At the PBEsol level, tetragonal Zr5Ni3 (P-4m2, No. 115) shows a volume per atom of 17.3 Å³/atom.

According to SevenNet-0 (machine-learned potential), monoclinic MoRh2 (P2_1/m, No. 11) has a volume per atom of 14.6 Å³/atom.

According to PBEsol, tetragonal Fe13Sn2Ge (P4/mmm, No. 123) has a volume per atom of 12.1 Å³/atom.

According to r2SCAN, La2RhPdGe4 (Amm2) has a volume per atom of 20.9 Å³/atom.